First-principles data

4H-SiC (space group P6₃mc) in which B replaces 6.25% of the Si atoms (3.0×10²¹ cm⁻³), periodic neutral impurity centers of 3m symmetry, hexagonal site with a first shell of 4 C, pristine r2SCAN lattice vectors, non-SOC calculation | LAK on r2SCAN geometries (remark: not checked against measurements; another form is close in energy, and other methods may prefer it) | shift with doping of the lowest-lying state of the split conduction band minimum (CBM) 0.142 eV | Bloch spectral weight of the lowest-lying level of the split CB edge 70 % | shift with doping of the next-to-lowest level of the split conduction band minimum (CBM) 0.457 eV | spectral weight carried by the second-lowest level arising from the conduction-band-edge splitting 22 %
shorted capacitor of wurtzite Al0.67Sc0.33N (0001) on Ti-ended TiN(111) and under Al(111), 8 cation planes thick, ordered alloy with zigzag chains of the rarer cation, rock-salt TiN and fcc Al strained to fit the film, abrupt single-domain model | r2SCAN+rVV10 (remark: not checked against measurements; the bottom electrode is strained by up to 5.6%; an electrode reconstructed; such voltages were far off in lab checks, mostly with the wrong sign) | top-minus-bottom electron barrier asymmetry at D = 0, expressed as a voltage -0.10 V
surface reaction PF(ads) → F(ads) + P(ads) on Al/Ir-terminated IrAl(110) | RPBE//rev-vdW-DF2 (remark: an adsorbate has partly split; the saddle has no imaginary mode on a rigid slab; the saddle is mainly another motion than the bond's breaking) | activation energy (E$_{a}$) relative to the adsorbed reactant state 0.28 eV
ScCu2Si2 [I4/mmm] | r²SCAN (remark: not checked against measurements) | Sc s contribution to the projected density of states at the Fermi level 1 % | Sc-p fraction of the projected DOS at the Fermi energy 1 % | Sc d-orbital share of the PDOS at E$_{F}$ 44 % | Si s contribution to the projected density of states at the Fermi level 1 % | Si-p fraction of the projected DOS at the Fermi energy 31 % | Si d-orbital share of the PDOS at E$_{F}$ 1 %
gas-phase dissociative ionization e⁻ + Ge(OH)(dmamp) → Ge(dmamp) + OH⁺ + 2 e⁻, dmamp: 1-dimethylamino-2-methyl-2-propoxo | PBE0-D3(BJ)//ωB97X-D3(BJ) (remark: not checked against measurements) | reaction threshold energy from thermochemistry at 0 K 17.22 eV
individual H atom on the (100) surface of Ni | transition-state theory on RPBE (remark: the same calculation in r2SCAN+rVV10 missed its lab check on barriers; only a scale, as the barrier is under 3 kT) | single-path hopping rate in the most favourable direction at 25 °C 9.4e+10 s⁻¹ | single-path hopping rate in the most favourable direction at 100 °C 2.3e+11 s⁻¹ | single-path hopping rate in the most favourable direction at 250 °C 6e+11 s⁻¹ | single-path hopping rate in the most favourable direction at 400 °C 9.9e+11 s⁻¹
the reaction CCHCHCHCHCC* → CCHCHCCHCC* + H* on Ru(10-15) | RPBE//rev-vdW-DF2 | activation energy (E$_{a}$) relative to the adsorbed reactant state 0.95 eV
clean (111) facet of Cu, reaction [C2F3O2]* + Ru(tmm)(CO)3 → [C2F3O2]Ru(tmm)(CO)2* + CO (Ru(tmm)(CO)3 = tricarbonyl(trimethylenemethane)ruthenium) at a full inhibitor layer of CF3COOH (bound by CF3COOH → C2O2F3* + ½ H2; 6.1 per nm²), less one molecule per cell,, surface cell area 1.48 nm², p = 10 Pa | transition-state theory on rev-vdW-DF2//r2SCAN+rVV10 (remark: not checked against measurements; no saddle was found; the products lie above the transition state; with estimated vibrations) | log10 of the site-normalized net reaction rate in s⁻¹ at 150 °C, with competing channels neglected -24.1 | log10 of the site-normalized net reaction rate in s⁻¹ at 250 °C, with competing channels neglected -19.5 | log10 of the site-normalized net reaction rate in s⁻¹ at 350 °C, with competing channels neglected -16.4
amorphous HfO$_{2}$ MIM capacitor with Ru(0001) electrodes, Ru atom (bonded to 12 Ru at 2.64 to 2.71 Å; 4.2 Å into the electrode from the electrode's outer plane) in a stack | r2SCAN ΔSCF (remark: atoms' shifts narrowly missed their lab check; one small model of the interface; the stack has a lower, rebuilt form) | Fermi-referenced Ru 3d binding energy of the solid minus the vacuum-referenced value for RuO$_{4}$ gas -15.14 eV | relative Ru 3d binding energy (mean line inside the electrode set to zero) 0.00 eV
single Cu adatom on monolayer MoS2 under 3% of biaxial tension | HSE06+D3(BJ)//r2SCAN+rVV10 (remark: the same calculation in r2SCAN+rVV10 missed its lab check on metal adatoms; the program warned about an electronic state) | atomic adsorption energy with respect to the isolated atom (negative means binding) -1.866 eV
WC-type niobium nitride | RPBE | length of lattice vector a 2.975 Å | cell parameter along the c axis 2.896 Å [measured: a = 2.95, c = 2.772 Å (WC type, N-deficient, NbN0.80-NbN0.90)]
binding of the C$_{3}$H$_{6}$NO$_{2}$⁻ anion to [Co(H$_{2}$O)$_{6}$]²⁺ yielding [Co(C$_{3}$H$_{6}$NO$_{2}$)(H$_{2}$O)$_{4}$]⁺ + 2 H$_{2}$O in water, ligand, in any protonation state: L-alaninate | PBE0-D3(BJ)/SMD//B3LYP-D4 with no outer waters (remark: the same calculation in ωB97M-V/SMD missed its lab check; the method's mean absolute error on like measurements is 8.8 log units) | log K for binding at 25 °C 14.3
bare Mo(110), reaction BH3 → BH2* + H* (dissociative adsorption), 1.12 nm² cell | transition-state theory on rev-vdW-DF2//r2SCAN+rVV10 (remark: r2SCAN+rVV10 missed its lab check on barriers) | log k (base 10, s⁻¹) referenced to the adsorbed state, T = 100 °C 9.1 | log k (base 10, s⁻¹) referenced to the adsorbed state, T = 200 °C 10.1 | log k (base 10, s⁻¹) referenced to the adsorbed state, T = 300 °C 10.7 | log k (base 10, s⁻¹) referenced to the adsorbed state, T = 400 °C 11.2
In-Zn-O in the amorphous phase (In:Zn at. ratio 1:1), O atom (bonded to 2 In and 1 Zn; 2.69 Å from the defect) at interstitial H (charge -1; as H on metal; nearest metals Zn at 1.7 Å, Zn at 1.8 Å, In at 2.2 Å, Zn at 3.3 Å and Zn at 3.3 Å) | LAK on r2SCAN geometries (remark: such values missed their lab check; a learned potential made the glass; usually not the lowest form at this charge; includes a lasting rearrangement of the glass) | nuclear quadrupole coupling constant C_Q of ¹⁷O 4.43 MHz
product complex for the gas-phase protonolysis reaction Rh(CH$_{2}$CHCH$_{2}$)$_{3}$ + HCl → Rh(CH$_{2}$CHCH$_{2}$)$_{2}$Cl + CH$_{3}$CHCH$_{2}$, multiplicity = 1 | ωB97X-D3(BJ) | d(Rh–C) for the bond broken by the reaction 2.26 Å | Mayer bond order (MBO) of the Rh–C bond cleaved during the reaction 0.89 | d(H–Cl) for the bond broken by the reaction 3.95 Å | Mayer bond order (MBO) of the H–Cl bond cleaved during the reaction 0.00 | Rh–Cl distance (bond formed in the reaction) 2.40 Å | Rh–Cl Mayer BO (bond made in the reaction) 0.75
In-Ga-O in the amorphous phase (In:Ga at. ratio 3:1), O atom (bonded to 3 In and 1 Ga; 3.58 Å from the defect) at interstitial H (charge -1; as a hydroxyl; nearest metals In at 2.6 Å, In at 2.6 Å, In at 3.2 Å, Ga at 3.2 Å and In at 3.3 Å) | LAK on r2SCAN geometries (remark: such values missed their lab check; a learned potential made the glass; it may ionize in a larger cell; metals trap two of the electrons, and in HSE06 such forms are almost never as stable as charge +1) | nuclear quadrupole coupling constant C_Q of ¹⁷O -1.11 MHz